Compound	Symmetry	System	Method	Remark	Result
Mg5ZnN4	Pmmn	-	r2SCAN meta-GGA	-	1D u_rms(Mg) at 0 K 0.051 angstrom; 1D u_rms(Zn) at 0 K 0.042 angstrom; 1D u_rms(N) at 0 K 0.055 angstrom
monoclinic ZrSi₂O₆	C2/c	free holes	HSE06 with spin–orbit coupling	-	S (900 K, doping 1e+18 cm⁻³) 833 uV/K; S (900 K, doping 1e+19 cm⁻³) 634 uV/K; S (900 K, doping 1e+20 cm⁻³) 436 uV/K; S (900 K, doping 1e+21 cm⁻³) 238 uV/K
tetragonal Pt₅PbSi	P4/mmm	conduction electrons	r2SCAN with spin–orbit coupling	The undoped crystal's own electrons and holes change the coefficient by 10 μV/K or more up to 10²¹ per cm³ at 300 K, up to 10²¹ at 600 K and up to 10²¹ at 900 K, and the second set's often at heavier doping and lower temperature too. Those values hang on the overlap, and on giving electrons and holes the same relaxation time. HSE06 gives these bands no gap	S (300 K, doping 1e+18 cm⁻³) -5 uV/K; S (300 K, doping 1e+19 cm⁻³) -5 uV/K; S (300 K, doping 1e+20 cm⁻³) -4 uV/K; S (300 K, doping 1e+21 cm⁻³) -4 uV/K
tetragonal TmBi₂O₄Br	P4/mmm	-	r2SCAN meta-GGA	-	u_rms of Tm along c at 298 K 0.087 angstrom; u_rms of Tm perpendicular to c at 298 K 0.070 angstrom; u_rms of Bi along c at 298 K 0.076 angstrom; u_rms of Bi perpendicular to c at 298 K 0.072 angstrom; u_rms of O along c at 298 K 0.094 angstrom; u_rms of O perpendicular to c at 298 K 0.079 angstrom
Ag2In2TeS3	C2	holes	r2SCAN with spin–orbit coupling	The undoped crystal's own electrons and holes change the coefficient by 10 μV/K or more up to 10¹⁹ per cm³ at 900 K, and the second set's often at heavier doping and lower temperature too. Those values hang on the gap, and on giving electrons and holes the same relaxation time. r2SCAN usually makes a gap too narrow. HSE06 gives these bands a gap of 1.29 eV	S (600 K, doping 1e+18 cm⁻³) 638 uV/K; S (600 K, doping 1e+19 cm⁻³) 444 uV/K; S (600 K, doping 1e+20 cm⁻³) 264 uV/K; S (600 K, doping 1e+21 cm⁻³) 131 uV/K
orthorhombic ScPtP	Pnma	free holes	HSE06 with spin–orbit coupling	-	peak relaxation-time-normalized power factor at 300 K 1.6 ×10¹⁰ W/(m K² s); peak relaxation-time-normalized power factor at 600 K 5.1 ×10¹⁰ W/(m K² s); peak relaxation-time-normalized power factor at 900 K 9.9 ×10¹⁰ W/(m K² s)
trigonal Sr₂CaTe₃	P-3m1	-	r2SCAN with spin–orbit coupling	-	intrinsic Seebeck coefficient at 900 K with DOS scattering -187 uV/K
trigonal Ca₂VO₃	P-3m1	-	r2SCAN+U	-	highest phonon frequency ω_max 579 1/cm; centroid of the phonon DOS 318 1/cm; Debye temperature from the mean lattice vibrational frequency 610 K; widest phononic band gap 0 1/cm; ZPVE 59.2 meV atom⁻¹; specific heat at constant volume at 298 K 0.681 J/(g K)
cubic ordered GaSb₀.₂₅As₀.₇₅	P-43m	-	r2SCAN with spin–orbit coupling	The undoped crystal's own electrons and holes change the coefficient by 10 μV/K or more up to 10¹⁸ per cm³ at 600 K and up to 10¹⁹ at 900 K, and the second set's often at heavier doping and lower temperature too. Those values, of which some even have their sign reversed, hang on the gap, and on giving electrons and holes the same relaxation time. r2SCAN usually makes a gap too narrow. HSE06 gives these bands a gap of 0.69 eV	intrinsic Seebeck coefficient at 300 K with DOS scattering -551 uV/K; intrinsic Seebeck coefficient at 600 K with DOS scattering -264 uV/K; intrinsic Seebeck coefficient at 900 K with DOS scattering -174 uV/K
BaCaAlF7	P2/c	-	r2SCAN meta-GGA	-	highest phonon frequency ω_max 687 1/cm; ω_LO,max at Γ 687 1/cm; centroid of the phonon DOS 290 1/cm; Debye temperature from the mean lattice vibrational frequency 556 K; widest phononic band gap 83 1/cm; ZPVE 53.9 meV atom⁻¹
rhombohedral SrCaTeSe	R3m	conduction electrons	HSE06 with spin–orbit coupling	-	peak relaxation-time-normalized power factor at 300 K 10 ×10¹⁰ W/(m K² s); peak relaxation-time-normalized power factor at 600 K 28 ×10¹⁰ W/(m K² s); peak relaxation-time-normalized power factor at 900 K 50 ×10¹⁰ W/(m K² s)
orthorhombic Y₃TaO₇	C222₁	-	r2SCAN meta-GGA	-	high-frequency dielectric constant 4.19; ε_0 − ε_∞ 18.5; RI 2.05; birefringence Δn 0.036; below-gap reflectance 0.118; electronic polarizability 18.0 Å³ per formula unit